DFT results

[r2SCAN+rVV10] Cs2TeI5Br in I4mm: net magnetic moment = 0.00 μB per atom
[r2SCAN+D4] WTe2O7 in Pmn21: net magnetic moment = 0.00 μB per atom
[r2SCAN+U+rVV10] MnBr2 in Pbcn: net magnetic moment = 0.00 μB per atom
[DFT-r2SCAN] gallium borate (GaBO3) in P6322: net magnetic moment = 0.00 μB per atom
[r2SCAN+U] Fe2Sr3O5Br2 in I4/mmm: net magnetic moment = 0.00 μB per atom
[DFT-PBE] MnVKH7 in C2/m: net magnetic moment = 0.10 μB per atom
[DFT-r2SCAN] Ni3Sn4 in C2/m: net magnetic moment = 0.00 μB per atom
[DFT-r2SCAN] V3Mo2B6 in Cmmm: net magnetic moment = 0.00 μB per atom